Calculated properties

1T-SiTe2, substitutional gold impurity at the silicon site, Au doping level: 11.1% / BEEF-vdW / near-Fermi-level density of states (DOS, window half-width ≈ 0.4 eV) 0.414 states/eV per atom
tetragonal Ni2Pt9Rh (P4/mmm, no. 123), substitutional manganese impurity at the nickel site, 1 out of 8 / r²SCAN / near-Fermi-level density of states (DOS, window half-width ≈ 0.4 eV) 1.165 states/eV per atom / spin polarisation near the Fermi level -26.70 % / net spin magnetic moment per cell 25.15 μB / largest atomic spin magnetic moment 4.104 μB
orthorhombic NiSc6Zn5 (Cmmm, no. 65) / LDA / near-Fermi-level density of states (DOS, window half-width ≈ 0.4 eV) 0.842 states/eV per atom
tetragonal AuCa4Zn (P4/mmm, no. 123) / r²SCAN / cell length a 3.678 Å / unit-cell parameter c 13.27 Å